## CCHCHCCO/Rh(211)
r2SCAN+rVV10//rev-vdW-DF2 results
remark: the same calculation in rev-vdW-DF2 missed its lab check; the slab's lower magnetic state isn't used
formation energy referenced to gas-phase CH4, H2O and H2: 5.84 eV

## isolated neutral F–Pb atom pair, lowest electronic state found, relative to the separated-atom limit
scalar-relativistic Hartree-Fock results
remark: not checked against measurements; lacks spin-orbit coupling, which matters here
interatomic potential energy U(r) at r = 1.5 Å: 4.864 eV
interatomic potential energy U(r) at r = 1.6 Å: 1.345 eV
interatomic potential energy U(r) at r = 1.8 Å: -1.861 eV

## zinc-blende GeSi in F-43m, interstitial H, ordered model, charge -1, no free-carrier scattering, 1e20 defects/cm³
PBEsol (partly with r2SCAN force constants) + T-matrix and Boltzmann transport results
remark: the same calculation in r2SCAN missed its lab check on dopants that give free carriers; from a small supercell, whose images affect the defect strongly; the real, disordered material conducts heat much less well
average phonon-defect relaxation rate 1/τ at 0.5 THz, force-constant change only: 0.0070 ns⁻¹
average phonon-defect relaxation rate 1/τ at 1 THz, force-constant change only: 0.13 ns⁻¹
average phonon-defect relaxation rate 1/τ at 1.5 THz, force-constant change only: 0.97 ns⁻¹
average phonon-defect relaxation rate 1/τ at 2 THz, force-constant change only: 15 ns⁻¹
average phonon-defect relaxation rate 1/τ at 3 THz, force-constant change only: 44 ns⁻¹
average phonon-defect relaxation rate 1/τ at 4 THz, force-constant change only: 27 ns⁻¹

## BN in F-43m, Co on B's site, charge -1, 3 unpaired electrons, no free-carrier scattering, 1e20 defects/cm³
HSE06 (partly with r2SCAN force constants) + T-matrix and Boltzmann transport results
remark: the same calculation in r2SCAN missed its lab check on dopants that give free carriers; the defect's scattering is probably a little low; leaves out scattering by the defect's spin or reorientation
decrease in the lattice contribution to the thermal conductivity at 300 K: 59 %
additional thermal resistivity at 300 K: 1.6 m K/kW

## GaAs(110), with one OH on each top Ga and one H on each top As, etch step *AsH + HF(g) → F (on 1 Ga) + *AsH-H (HF splitting its H-F bond), surface area of 1.35 nm² per cell
rev-vdW-DF2//r2SCAN+rVV10 results
remark: not checked against measurements; a higher saddle may lie on the way; the surface is metastable, as it has a lower form
activation energy from the adsorbed state: 1.63 eV
transition state energy with respect to the separated reactants: 0.80 eV
backward reaction barrier: 0.71 eV

## amorphous HfO2 with 6.7 OH per nm², reaction O-[C4H12NSi]* + Hf(OtBu)4 → O-Hf(OtBu)3* + [C4H12NSi]OtBu (Hf(OtBu)4 = tetrakis(tert-butoxo)hafnium) at a full inhibitor layer of bis(dimethylamino)dimethylsilane (bound by SiMe2(NMe2)2 + H* → SiC4H12N* + C2H7N; 1.7 per nm²), 1.19 nm² cell, gas at 10 Pa
transition-state theory on HSE06-D3(BJ)//r2SCAN+rVV10 results
remark: not checked against measurements; crowded by its periodic images; from a constrained structure, not a true saddle; one patch of a glass that a learned potential made; the separated products may be too high; with estimated vibrations
log10 of the site-normalised net rate (s⁻¹) at 150 °C, parallel reactions not considered: -21.8
log10 of the site-normalised net rate (s⁻¹) at 250 °C, parallel reactions not considered: -18.5
log10 of the site-normalised net rate (s⁻¹) at 350 °C, parallel reactions not considered: -16.2

## TiN(111) surface with a full O monolayer at bulk-continuation N sites, one in three O present as O-H, reaction O-H* + Mo(MeCp)(CO)2(NO) → O-Mo(CO)2(NO)* + MeCpH (Mo(MeCp)(CO)2(NO) = dicarbonyl(methylcyclopentadienyl)(nitrosyl)molybdenum), at a gas pressure of 10 Pa, in a 0.93 nm² simulation cell
transition-state theory on rev-vdW-DF2//r2SCAN+rVV10 results
remark: this method missed its lab check on sticking probabilities; the path was followed in a higher electronic state
Arrhenius activation energy for reaction from the adsorbed state (250 °C): 1.46 eV
log10 of the forward rate constant from the adsorbed state (s⁻¹) at 250 °C: -1.8
log kb (base 10, backward reaction, s⁻¹) at 250 °C: 5.8
log10 of the reactive sticking probability at 250 °C: -13.2

## amorphous phase of In-Ga-Zn-O with 1:1:4 cation stoichiometry, O atom (bonded to 1 Ga and 3 Zn; 3.01 Å from the defect) at an O vacancy holding one H (charge +1; as H on metal; the missing O was bonded to 4 Zn; nearest metals Zn at 2.1 Å, Zn at 2.3 Å, Zn at 2.4 Å, Zn at 2.6 Å and Zn at 3.3 Å)
DFT (r2SCAN) results
remark: such values missed their lab check; a learned potential made the glass; includes a lasting rearrangement of the glass
¹⁷O QCC (C_Q): -1.02 MHz
η (EFG): 0.60

## amorphous phase of In-Ga-Zn-O with 1:1:2 cation stoichiometry, O atom (neighbours Zn at 1.87 Å (which has 4 O), Zn at 1.92 Å (4 O), In at 2.12 Å (5 O); 3.22 Å from the defect) at an O vacancy (charge +2; the missing O was bonded to 1 In, 1 Ga and 2 Zn; nearest metals Zn at 2.4 Å, Zn at 2.4 Å, Ga at 2.6 Å, Zn at 3.3 Å and Ga at 3.4 Å), smeared by 1 eV, energy axis anchored to the peak position measured for ZnO
r2SCAN with half a core hole results
remark: such values missed their lab check; a learned potential made the glass; includes a lasting rearrangement of the glass
onset energy of the oxygen K-edge NEXAFS spectrum at the 0.25 Mb level: 530.98 eV
centre of gravity of the oxygen K-edge X-ray absorption spectrum over 528–548 eV: 538.46 eV
photon energy of the 1st of 3 absorption maxima at the oxygen K edge: 534.5 eV
energy of the 2nd of 3 peaks in the O K-edge XANES: 537.0 eV
O K-edge XANES peak position (peak 3 of 3): 539.4 eV

## H-terminated Si(110) (one H per top-layer Si atom), reaction BuSH → SBu* + H* (by S-H scission, opening one of the surface's Si-Si bonds; BuSH = butanethiol), A = 1.25 nm² per cell
rev-vdW-DF2//r2SCAN+rVV10 results
remark: not checked against measurements
energy of the adsorbed products relative to the separated reactants: -0.25 eV

## the gas-phase dissociative ionization e⁻ + GeCl2(OMe) → GeCl2 + OCH3⁺ (rearranged) + 2 e⁻
r2SCAN-D4//ωB97X-D3(BJ) results
remark: not checked against measurements
Eth (thermochemical, 0 K): 9.14 eV

## pristine Mo(110), Cl atom (in Cl3Si; bonded to Si) of the adsorbed product of the step SiCl4 → SiCl3* + Cl*, 0.89 nm⁻² coverage
RPBE ΔSCF on r2SCAN+rVV10 geometries results
remark: not checked against measurements; the product may have lower forms; a charge-transfer final state, so the main line may lie higher
ΔEB(Cl 2p3/2) relative to Si-bonded Cl in SiCl4 gas with the surface's pre-adsorption work function added: -2.89 eV

## a-Si3N4 with 4.3 NH2/nm² and 4.3 NH/nm², reaction FC6H4NH2 → C6H5FN* + H* (by N-H scission, opening one of the surface's Si-N bonds), A = 1.16 nm² per cell
ωB97M-V//r2SCAN+rVV10 results
remark: r2SCAN+rVV10 missed its lab check on barriers; a lower path may exist; its edge-sharing tetrahedra may be unusually reactive; one patch of a glass that a learned potential made; the adsorbed and transition states count from slightly different forms of the surface; the slab has a lower form
activation barrier from the adsorbed state: 1.68 eV

## SnFCl + F⁺ + 2e⁻ channel in the electron ionization of gas-phase SnF2Cl
PBE0-D3(BJ)//ωB97X-D3(BJ) results
remark: not checked against measurements
Eth (thermochemical, 0 K): 20.15 eV

## Al2O3/Si(001) interface, O atom (bonded to 3 Al at 1.75 to 2.10 Å; 6.9 Å into the amorphous Al2O3 from the interface) in a stack
hybrid DFT (HSE06) results
remark: one small model of the interface
net charge on O from ground-state IAO population analysis: -0.88 e

## bare Pt(111), reaction Ru(tmm)(CO)3 → Ru(tmm)(CO)2* + CO* (Ru(tmm)(CO)3 = tricarbonyl(trimethylenemethane)ruthenium) at a full inhibitor layer of ethanol (bound by EtOH → C2H5O* + ½ H2; 4.2 per nm²), 1.67 nm² cell
optB88-vdW//r2SCAN+rVV10 results
remark: not checked against measurements; the reference layer relaxed to a lower form; the top may be a constrained point on the way into the layer
ETS relative to the separated reactants: 1.99 eV
shift of the transition-state energy by the inhibitor, inhibited less uninhibited surface, each at its best site: 5.02 eV